First-principles data

- HfFe6Ge4Si2 in P6/mmm: DFT (PBEsol) (remark: doubtful) density of states within about 0.4 eV of the Fermi level 0.899 states/eV per atom, largest spin moment on one atom 1.382 μB